First-principles data

| Formula | System | Method | Remark | Layer-layer binding energy per vdW interface [meV Å⁻²] |
|---|---|---|---|---|
| 4L WS$_{2}$ (AbA/CaC/AbA/BaB) | site letters run upward through the stack, cations lowercase and anions uppercase | rev-vdW-DF2 | not checked against measurements; this method probably binds layers somewhat too strongly | 22.61 |